MgPb2SnS4 [P2/m]
functional: vdW-DF3-opt1
volume: 23.4 Å³ per atom

Sr2BiBr [R-3m]
functional: r²SCAN
volume: 38.0 Å³ per atom